Calculated properties

- the reaction Mo(CH2CHCH2)Cp(CO)2(g) + 3 chd(g) → Mo(s) + 3 C6H6(g) + 8/3 CH3CHCH2(g) + 2 CO(g), chd: 1,3-cyclohexadiene: ωB97M-V with measured sublimation enthalpies (remark: this method missed its lab check) ΔH_r at 298 K -1.58 eV
- reaction Ru(PhEt)(chd)(g) + 8 O2(g) → Ru(s) + C6H6(g) + 8 CO2(g) + 6 H2(g), PhEt: ethylbenzene, chd: 1,3-cyclohexadiene: ωB97M(2) with measured sublimation enthalpies (remark: the same calculation in ωB97M-V missed its lab check) ΔH_r at 298 K -32.70 eV
- reaction Ir(cod)Cp(g) + 5/4 CH3CH(CH3)OH(g) → Ir(s) + 13/8 cod(g) + 5/4 CH3C(CH2)OH(g), cod: 1,5-cyclooctadiene: ωB97M(2) with measured sublimation enthalpies (remark: the same calculation in ωB97M-V missed its lab check) ΔH_r at 298 K 1.67 eV
- reaction NbH3Cp2(g) + 2 SiH3CH3(g) → NbSi2(s) + 2 CpH(g) + 5/2 H2(g) + 2 CH4(g): ωB97M(2) with measured sublimation enthalpies and rev-vdW-DF2's formation energy of the solid (remark: the same calculation in ωB97M-V missed its lab check) ΔH_r at 298 K -1.16 eV
- reaction Rh(CH2CHCH2)3(g) + 3/2 CH3OH(g) → Rh(s) + 3/2 HCHO(g) + 9/2 C2H2(g) + 9/2 H2(g): CCSD(T) with measured sublimation enthalpies ΔH_r at 298 K 9.64 eV
- reaction Ni(CH2CHCH2)Cp(g) + SiH2I2(g) → NiSi(s) + 8/5 CpH(g) + 1/5 H2(g) + 2 HI(g): CCSD(T) with measured sublimation enthalpies and rev-vdW-DF2's formation energy of the solid ΔH_r at 298 K 0.15 eV
- reaction Pt(PF3)4(g) + SiH3N(CH3)2(g) → PtSi(s) + HN(CH3)2(g) + 4 PF3(g) + H2(g): ωB97M-V with measured sublimation enthalpies and rev-vdW-DF2's formation energy of the solid (remark: this method missed its lab check) ΔH_r at 298 K 0.28 eV
- W(CH3)6(g) → W(s) + 6 CH3(g): ωB97M(2) with measured sublimation enthalpies (remark: the same calculation in ωB97M-V missed its lab check) ΔH_r at 298 K 6.88 eV